[rev-vdW-DF2] amorphous SiO₂ surface carrying 4.1 × 10¹⁴ OH/cm², band of the antisymmetric Si-O stretch of OH bonded to Si (mixed with the bend of OH bonded to Si; one mode per cell) at the reacting site before the step O-H* + SiMe3Cl → O-SiMe3* + HCl, 1.5 nm² cell (remark: one small patch, and a learned potential made the glass): average length of the stretching bonds = 1.624 Å